First-principles data

crystal, symmetry, system, lab value, theory, remark, result
CoZnOS, P3m1, -2.4% biaxial strain in the (0001) plane, -, GGA-PBEsol, -, total magnetic moment per atom 0.72 μ_B/atom
ZnSiS3, Cc, "+3% uniaxial strain along [001], other dimensions held", -, PBE0@PBE, -, computed Eg (direct) 4.594 eV
tantalum zirconium nitride (Ta4ZrN5), P-6m2, -, -, GGA-PBEsol, -, volume per atom 10.9 Å³ per atom
10H-SZn, P6_3mc, "initially P63mc, polymorph 1", "SZn (sphalerite, F-43m): band gap = 3.7 eV (0 K)", PBE0@PBE, -, computed Eg (direct) 4.177 eV
zirconium sulfide (ZrS2), P4_2/nmc, -, -, r²SCAN, -, computed Eg (direct) 1.254 eV
gold bismuth selenide (AuBiSe2), P3m1, -, -, LDA, -, density of states within about 0.2 eV of the Fermi energy 0.262 states/eV per atom; ⟨vF⟩ 4.199 10⁵ m/s
CdZnO2, P3m1, -, -, GGA-PBEsol, -, volume per atom 13.8 Å³ per atom
potassium platinum iron fluoride (KPtFeF5), Imma, -, -, r²SCAN, -, total magnetic moment per atom 0.00 μ_B/atom
rubidium molybdenum ruthenium arsenide (RbMoRuAs2), I-4m2, under uniaxial strain of +1.6% in the [110] direction, -, GGA-PBE, -, strain averaged over the two transverse directions -0.581 %
gallium aluminum phosphide (Ga4Al3P7), R3m, -, -, LDA, doubtful: it includes the strain energy of another functional's geometry, heat of formation -0.48 eV per atom
ordered Sn0.75Si0.25O2, Cmmm, under uniaxial strain of +2% in the [001] direction, -, GGA-PBE, -, longest O–neighbour distance in the first coordination sphere 2.084 angstrom; strain averaged over the two transverse directions -0.685 %
tungsten sulfide (WS3), Pm-3m, -2.4% biaxial strain parallel to (111), -, GGA-PBEsol, without LO-TO splitting, top zone-centre optical mode 420 1/cm
lithium lutetium indium oxide (Li2LuInO4), I-4m2, at the lattice parameters of Li2ScInO4, -, r²SCAN, -, computed Eg (direct) 3.244 eV
HfPtS2Se2, C2/m, -, -, r2SCAN+rVV10, "doubtful: the k-points may have missed a band edge, or a crossing of bands", computed energy band gap 0.17 eV
tetragonal Ruddlesden-Popper Hf2O7Sr3, -, pressure: 1.5 GPa, -, r²SCAN, -, directional harmonic mean hole mass ⟨1/mh*⟩⁻¹ 1.386 m_e
As5B4Sc, R3m, -, -, PET-OMat-S (machine-learned potential), -, volume per atom 15.9 Å³ per atom